When a 2D slab of rhombohedral InSe (1 layer) is calculated with PBE+D3(BJ), the ionization energy is 5.99 eV.
We ran RPBE on the (110) surface of zinc-blende AlAs in F-43m (10.1 Å film) and found that its ionization energy is 5.12 eV. As measured, AlAs (F-43m) has an ionisation energy of 6 eV.